Simulation summary

Task: estimate the rev-vdW-DF2 result for TiMoS$_{4}$ (space group P$\bar{6}$m2) (remark: doubtful: the average over energy may be far from the value at the Fermi level itself, and can even change the other way).
Answer: density of electronic states g(E) within roughly 0.4 eV on either side of the Fermi level 0.287 states/eV per atom

Q: What does GGA-PBEsol give for Ca$_{Bi}^{0}$ in Ca$_{5}$Bi$_{3}$O$_{12}$ (space group P$\bar{6}$2m) (calculated in a cell of 40 atoms)?
A: The density of electronic states g(E) within roughly 0.4 eV on either side of the Fermi level is 0.264 states/eV per atom.

Q: What does r2SCAN+D4 give for γ-Cu$_{9}$Al$_{4}$?
A: The density of electronic states g(E) within roughly 0.4 eV on either side of the Fermi level is 0.174 states/eV per atom.

Q: What does r2SCAN+SOC give for Bi substituting for Sn (site 2 of 4) in SnGe2 (space group Pmm2) (1 in 8)?
A: The density of electronic states g(E) within roughly 0.4 eV on either side of the Fermi level is 0.197 states/eV per atom.

Task: estimate the r2SCAN+rVV10 result for MgSc$_{3}$Ru$_{2}$ (space group P4/mmm).
Answer: density of electronic states g(E) within roughly 0.4 eV on either side of the Fermi level 0.521 states/eV per atom

Task: estimate the r²SCAN result for Va$_{C}^{0}$ (site 1 of 4) in ordered Sn$_{0.5}$Si$_{1.5}$GeC (space group P3m1) (calculated in a cell of 48 atoms).
Answer: density of electronic states g(E) within roughly 0.4 eV on either side of the Fermi level 0.172 states/eV per atom

Task: estimate the r2SCAN+rVV10+SOC result for CdPbAsSb (space group Cm).
Answer: density of electronic states g(E) within roughly 0.4 eV on either side of the Fermi level 0.150 states/eV per atom

Q: What does HSE give for Va$_{Mn}^{0}$ (next to 2 Co, 1 Fe, 3 Mn and 6 Ni) in Mn$_{2}$Fe$_{3}$Co$_{2}$Ni$_{3}$ (space group Pm) (calculated in a cell of 30 atoms)?
A: The density of electronic states g(E) within roughly 0.4 eV on either side of the Fermi level is 0.349 states/eV per atom, the spin polarization P close to the Fermi level is -39.42 %, the total spin moment m$_{s}$ of the cell is 62.18 μB and the largest atomic spin magnetic moment is 3.807 μB.

Q: What does HISS give for Va$_{Ge}^{0}$ in Rh$_{2}$Ga$_{2}$Ge (space group P$\bar{3}$m1) (calculated in a cell of 30 atoms)?
A: The density of electronic states g(E) within roughly 0.4 eV on either side of the Fermi level is 0.399 states/eV per atom.

Task: estimate the GGA-PBEsol result for W$_{Ta}$ (site 2 of 3) in Ta$_{6}$NbN$_{7}$ (space group Pm) (1-in-12 replacement).
Answer: density of electronic states g(E) within roughly 0.4 eV on either side of the Fermi level 0.102 states/eV per atom

Q: What does HSE give for PdNi2Se2 (space group C2/m)?
A: The density of electronic states g(E) within roughly 0.4 eV on either side of the Fermi level is 0.498 states/eV per atom.

Q: What does v2-sregTM give for Pb$_{Sb}$ in Ti$_{5}$CuSb$_{3}$ (space group P6$_{3}$/mcm) (1-in-12 replacement)?
A: The density of electronic states g(E) within roughly 0.4 eV on either side of the Fermi level is 0.752 states/eV per atom.

Q: What does MS-PBEl give for L12 VCo$_{3}$?
A: The density of electronic states g(E) within roughly 0.4 eV on either side of the Fermi level is 0.678 states/eV per atom.

Q: What does r2SCAN+SOC give for Va$_{Ag}^{0}$ in Ba$_{3}$MgAg$_{2}$ (space group P4/mmm) (calculated in a cell of 24 atoms)?
A: The density of electronic states g(E) within roughly 0.4 eV on either side of the Fermi level is 0.888 states/eV per atom.

Task: estimate the rVV10 result for P$_{S}$ (next to 2 Sn and 1 Ti) in ordered Zr$_{0.5}$Ti$_{0.5}$SnS$_{4}$ (space group P2/m) (1-in-16 replacement).
Answer: density of electronic states g(E) within roughly 0.4 eV on either side of the Fermi level 0.254 states/eV per atom

Task: estimate the r²SCAN result for Ag$_{4}$Zn$_{3}$ (space group I4/mmm) (remark: doubtful).
Answer: density of electronic states g(E) within roughly 0.4 eV on either side of the Fermi level 0.277 states/eV per atom

Task: estimate the GGA-PBEsol result for Zn substituting for Ru in RuN2 (space group Pnnm) (1 in 8).
Answer: density of electronic states g(E) within roughly 0.4 eV on either side of the Fermi level 0.399 states/eV per atom

Task: estimate the DFT-LDA result for a neutral Pt vacancy (next to 2 Al, 2 Mo, 2 Nb and 6 Pt) in NbMo2Pt4Al4 (space group Cm) (33-atom cell) (remark: doubtful: the average over energy may be far from the value at the Fermi level itself, and can even change the other way).
Answer: density of electronic states g(E) within roughly 0.4 eV on either side of the Fermi level 0.690 states/eV per atom

Task: estimate the mBEEF result for Sc$_{6}$RhTe$_{2}$ (space group P31m).
Answer: density of electronic states g(E) within roughly 0.4 eV on either side of the Fermi level 0.980 states/eV per atom

Q: What does r2SCAN+SOC give for Va$_{Pd}^{0}$ (site 1 of 2) in TiPd$_{3}$ (space group I4/mmm) (calculated in a cell of 32 atoms)?
A: The density of electronic states g(E) within roughly 0.4 eV on either side of the Fermi level is 0.588 states/eV per atom.

Q: What does r²SCAN give for Va$_{Fe}^{0}$ (site 3 of 3) in HfTaFe$_{4}$ (space group P$\bar{3}$m1) (calculated in a cell of 36 atoms)?
A: The density of electronic states g(E) within roughly 0.4 eV on either side of the Fermi level is 0.713 states/eV per atom, the spin polarization P close to the Fermi level is 11.71 %, the total spin moment m$_{s}$ of the cell is 44.59 μB and the largest atomic spin magnetic moment is 2.652 μB.

Q: What does r²SCAN give for a neutral In vacancy (site 2 of 4) in CaLa2In9 (space group P4/mmm) (24-atom cell)?
A: The density of electronic states g(E) within roughly 0.4 eV on either side of the Fermi level is 0.527 states/eV per atom.

Task: estimate the HSE12 result for Ga$_{i}^{0}$ in Sr$_{4}$Zn$_{3}$Ga (space group Pmm2) (calculated in a cell of 32 atoms).
Answer: density of electronic states g(E) within roughly 0.4 eV on either side of the Fermi level 0.591 states/eV per atom

Task: estimate the optPBE-vdW result for Pd$_{6}$Sn$_{2}$P (space group P31m).
Answer: density of electronic states g(E) within roughly 0.4 eV on either side of the Fermi level 0.284 states/eV per atom

Task: estimate the GGA-PBEsol result for Br$_{C}$ in Ti$_{3}$AlC (space group Pm$\bar{3}$m) (dopant: Br, 25%).
Answer: density of electronic states g(E) within roughly 0.4 eV on either side of the Fermi level 0.799 states/eV per atom

Task: estimate the HSE result for Va$_{Ge}^{0}$ (site 4 of 7) in SnGe$_{11}$ (space group R3) (calculated in a cell of 48 atoms).
Answer: density of electronic states g(E) within roughly 0.4 eV on either side of the Fermi level 0.125 states/eV per atom

Q: What does HSE12 give for CoCuAl$_{3}$ (space group R3m)?
A: The density of electronic states g(E) within roughly 0.4 eV on either side of the Fermi level is 0.268 states/eV per atom, the spin polarization P close to the Fermi level is -15.98 % and the largest atomic spin magnetic moment is 1.921 μB.

Q: What does r²SCAN give for Li$_{W}$ in WAs$_{2}$ (space group C2/m) (1-in-12 replacement)?
A: The density of electronic states g(E) within roughly 0.4 eV on either side of the Fermi level is 0.348 states/eV per atom.

Task: estimate the r2SCAN+rVV10 result for Pt$_{Ta}$ in TaS$_{2}$ (space group R$\bar{3}$m) (dopant: Pt, 12.5%).
Answer: density of electronic states g(E) within roughly 0.4 eV on either side of the Fermi level 0.462 states/eV per atom

Q: What does v2-sregTM give for Si$_{Au}^{0}$ (5-fold site) in YAu$_{2}$Al$_{4}$Si (space group P4/nmm) (calculated in a cell of 32 atoms)?
A: The density of electronic states g(E) within roughly 0.4 eV on either side of the Fermi level is 0.303 states/eV per atom.

Q: What does OFR2 give for Ca3InNSb2 (space group Immm)?
A: The density of electronic states g(E) within roughly 0.4 eV on either side of the Fermi level is 0.161 states/eV per atom.

Task: estimate the r²SCAN result for Ni substituting for Ru in YRuIrB2 (space group I-4m2) (1 in 5).
Answer: density of electronic states g(E) within roughly 0.4 eV on either side of the Fermi level 0.289 states/eV per atom